First-principles data

* columbite-type nickel metavanadate, calculated at 300 K: r2SCAN+U median MFP of heat-carrying phonons 28 nm, median group velocity of heat-carrying phonons 3.7 km s⁻¹, τ_median of heat-conducting phonons 6.2 ps
* C6H6NO8PrS (P-1), calculated at 300 K: r2SCAN+rVV10 median MFP of heat-carrying phonons 22 nm, median group velocity of heat-carrying phonons 3.0 km s⁻¹, τ_median of heat-conducting phonons 6.8 ps
* ScP5 (P21/m), calculated at 300 K: DFT-r2SCAN median MFP of heat-carrying phonons 39 nm, median group velocity of heat-carrying phonons 3.6 km s⁻¹, τ_median of heat-conducting phonons 11 ps
* ZnTa2O6 (zinc tantalate) (Imm2), calculated at 300 K: DFT-r2SCAN median MFP of heat-carrying phonons 13 nm, median group velocity of heat-carrying phonons 3.0 km s⁻¹, τ_median of heat-conducting phonons 3.9 ps
* IrScYO6 (P-31c), calculated at 600 K: DFT-r2SCAN median MFP of heat-carrying phonons 23 nm, median group velocity of heat-carrying phonons 2.8 km s⁻¹, τ_median of heat-conducting phonons 6.7 ps
* PtFeHf2Sb2 (I-42d), calculated at 600 K: DFT-r2SCAN median MFP of heat-carrying phonons 33 nm, median group velocity of heat-carrying phonons 2.4 km s⁻¹, τ_median of heat-conducting phonons 13 ps
* NiYSi (Pnma), calculated at 300 K: DFT-r2SCAN median MFP of heat-carrying phonons 37 nm, median group velocity of heat-carrying phonons 3.3 km s⁻¹, τ_median of heat-conducting phonons 9.0 ps
* Li2Si3O7 (Pbcm), at 300 K: DFT-r2SCAN median MFP of heat-carrying phonons 7.6 nm, median group velocity of heat-carrying phonons 2.8 km s⁻¹, τ_median of heat-conducting phonons 2.6 ps
* In2ScS4 (Imma), calculated at 300 K: DFT-r2SCAN median MFP of heat-carrying phonons 19 nm, median group velocity of heat-carrying phonons 1.9 km s⁻¹, τ_median of heat-conducting phonons 7.6 ps
* AlZnLa3S7 (P63), calculated at 600 K: DFT-r2SCAN median MFP of heat-carrying phonons 16 nm, median group velocity of heat-carrying phonons 2.3 km s⁻¹, τ_median of heat-conducting phonons 7.0 ps
* GeS (germanium monosulfide) (P21/m), calculated at 600 K: r2SCAN+rVV10 median MFP of heat-carrying phonons 8.9 nm, median group velocity of heat-carrying phonons 2.1 km s⁻¹, τ_median of heat-conducting phonons 4.3 ps
* Cr4FeAgSe8 (F-43m), calculated at 600 K: DFT-r2SCAN median MFP of heat-carrying phonons 61 nm, median group velocity of heat-carrying phonons 2.1 km s⁻¹, τ_median of heat-conducting phonons 20 ps
* D019 InTi3 (P63/mmc), calculated at 600 K: DFT-r2SCAN median MFP of heat-carrying phonons 11 nm, median group velocity of heat-carrying phonons 2.7 km s⁻¹, τ_median of heat-conducting phonons 4.0 ps
* NiHfGe (F-43m), calculated at 300 K: DFT-r2SCAN median MFP of heat-carrying phonons 120 nm, median group velocity of heat-carrying phonons 2.8 km s⁻¹, τ_median of heat-conducting phonons 37 ps
* ordered Cd0.5Zn0.5Se (P3m1), calculated at 300 K: r2SCAN+rVV10 median MFP of heat-carrying phonons 54 nm, median group velocity of heat-carrying phonons 1.7 km s⁻¹, τ_median of heat-conducting phonons 32 ps
* Sr2YbSbO6 (P21/c), at 600 K: DFT-r2SCAN median MFP of heat-carrying phonons 14 nm, median group velocity of heat-carrying phonons 2.8 km s⁻¹, τ_median of heat-conducting phonons 4.7 ps